crystal	symmetry	case	functional	remark	result
cuprite Cu2O	-	H_i–Cl_O complex, charge -2, atom: Cu with 1 H at 1.76 Å, 1 O at 2.04 Å and 4 Cu at 2.45 to 2.64 Å, 1.4 Å from the defect	HSE06 ΔSCF on r2SCAN geometries	such values missed their lab check, which had only other elements	Cu 2p core-electron binding energy shift (ΔCEBE) relative to the pristine lattice -0.99 eV
monoclinic HfO2	P2_1/c, #14	Cu_i–N_O complex, charge +2, on the O site with 3 Hf at 2.04 to 2.14 Å, atom: Cu with 1 N at 1.84 Å, 3 O at 1.84 to 1.89 Å and 2 Hf at 2.56 Å, part of the defect	HSE06 ΔSCF on r2SCAN geometries	such values missed their lab check, which had only other elements	ΔEB(Cu 2p) relative to Cu_Hf (q = -3) 6.39 eV
wurtzite GaN	-	Cu_Ga center, charge -2, atom: Cu with 4 N at 2.03 to 2.08 Å, part of the defect	r2SCAN ΔSCF	such values missed their lab check, which had only other elements	Cu 2p XPS chemical shift vs. interstitial Cu (q = +1) -4.21 eV; initial-state contribution to the Cu 2p core-level shift relative to interstitial Cu in charge state +1 -3.88 eV; Cu 2p XPS shift due to final-state effects (referenced to interstitial copper in the +1 charge state) -0.33 eV